Computed values

compound, space group, case, functional, volume [Å³/atom]
monoclinic Lu2ScAlO6, C2/m, -, r2SCAN meta-GGA, 11.1
monoclinic Pd3Si4, C2/m, (001) in-plane biaxial strain of +1%, r2SCAN meta-GGA, 15.9
stannite Cu2ZnGeS4, -, under uniaxial strain of +3% in the [001] direction, r2SCAN meta-GGA, 18.7
hexagonal Zr5Sb4, P63/mcm, (11-20) in-plane biaxial strain of -1%, PET-OMAD-S (machine-learned potential), 21.2
AlBiS, Cmc21, -, PET-OMat-S (machine-learned potential), 28.1
rhombohedral VHfNbS6, R3, -, rev-vdW-DF2, 19.4
rhombohedral HfNbCSi, R3m, -, r2SCAN meta-GGA, 14.8
PuPb, Cmmm, -, DFT (PBEsol), 26.4
rhombohedral AgI3, R-3m, -, LAK, 42.2
Ti3V2N4, C2/m, at 16 GPa, r2SCAN meta-GGA, 9.4
Ni6CuAgGa4, I4/mmm, +1% biaxial strain in the (100) plane, r2SCAN meta-GGA, 12.2
monoclinic Y2Cr2Si3, C2/m, -, PET-OMat-S (machine-learned potential), 19.0